{"formula": "rhombohedral CoCu", "sg": "R-3m", "xc": "MS2", "average DOS within approximately ±0.2 eV of the Fermi level [states/eV per atom]": 0.456, "avg. Fermi velocity vF [10⁵ m/s]": 5.838, "spin polarization around the Fermi energy [%]": -32.36, "maximum local spin moment [μB]": 1.814}